crystal; case; theory; remark; result
Cu segregant at the N-terminated Rh(111)/TiN(111) coincidence interface; lowest-energy site, one solute atom per 1.00 nm², 16:13 surface unit cell match, twist angle 13.9°, TiN strain -0.4% and -0.4%; DFT-r2SCAN; an idealized interface, with no sites tried inside the TiN; "distance from the Cu solute to the nearest N atom 2.22 angstrom; distance from the Cu solute to the nearest Rh atom 2.56 angstrom; Bader charge of the copper solute 0.40 e; copper solute atomic volume from Voronoi analysis 12.9 Å3"
Cu segregant at the N-terminated Ir(111)/TiN(111) coincidence interface; lowest-energy site, one solute atom per 1.02 nm², 16:13 surface unit cell match, twist angle 13.9°, TiN strain 0.8% and 0.8%; DFT-r2SCAN; an idealized interface, with no sites tried inside the TiN; "distance from the Cu solute to the nearest N atom 2.38 angstrom; distance from the Cu solute to the nearest Ir atom 2.51 angstrom; distance from the Cu solute to the nearest Ti atom 2.96 angstrom; Bader charge of the copper solute 0.48 e; copper solute atomic volume from Voronoi analysis 14.1 Å3"
Cu at the Ru(0001)/N-terminated WC-type TaN(0001) coincidence interface; lowest-energy site, one solute atom per 1.01 nm², 16:13 surface unit cell match, twist angle 13.9°, TaN strain 2.2% and 2.2%; DFT-r2SCAN; an idealized interface, with no sites tried inside the TaN; "distance from the Cu solute to the nearest N atom 2.12 angstrom; distance from the Cu solute to the nearest Ru atom 2.62 angstrom; Bader charge of the copper solute 0.33 e; copper solute atomic volume from Voronoi analysis 12.9 Å3"